First-principles data

crystal	symmetry	system	method	remark	γ_surf [J m-2]
ordered Mg0.5Cd0.5S(010) surface	Pmmn	15.9 Å film	SCAN+rVV10	doubtful: it includes the strain energy of another functional's geometry	0.57
Na2Li2IrO4	C2/m	(001) surface, 18.0 Å film	r²SCAN+rVV10	doubtful: it includes the strain energy of another functional's geometry	0.57
Nb2CSi(11-20) surface	P63/mmc	8.0 Å film	PET-OMAD-S (machine-learned potential)	-	2.55
Nb2VSe4(010) surface	C2/m	5.2 Å film	PBEsol	not the ground state	0.88
CsRbTe3	Cmc21	(110) surface, 13.7 Å film	r2SCAN	-	0.16
La3B2N4(100) surface	Immm	5.4 Å film	HSEsol+SOC	doubtful: it includes the strain energy of another functional's geometry	1.44
AgInSeTe(010) surface	Cc	13.3 Å film	WC	doubtful: it includes the strain energy of another functional's geometry	0.33
Ta2InSe2S2(100) surface	Imm2	6.8 Å film	TM	doubtful: it includes the strain energy of another functional's geometry	1.03
Ti3FeIr2(101) surface	P4/mmm	11.2 Å film	PBEsol	-	2.82
HgGeSe(100) surface	P21/m	7.9 Å film	SCAN+rVV10	doubtful: it includes the strain energy of another functional's geometry	0.31
β-platinic oxide(001) surface	-	6.3 Å film	SevenNet-0 (machine-learned potential)	-	1.42
Pt3Ni(11-20) surface	R-3m	8.2 Å film	HSE03	doubtful: it includes the strain energy of another functional's geometry	2.14